Calculated properties

According to r2SCAN+rVV10, a surface Cu atom (bonded to 8 Cu, and to N of the adsorbate; level with the adsorbate-free surface's top heavy atom; one of 4 alike) beside reacted NF3 (split into FN (on Cu) and 2 × F (on Cu)) on adsorbate-free Cu(100) (coverage 0.99 per nm²) (remark: other products may be lower) has a shortest Cu–Cu bond length of 2.48 Å, an upper end of the Cu–Cu bond-length range of 2.60 Å and a Cu–N bond length to the adsorbate of 1.97 Å.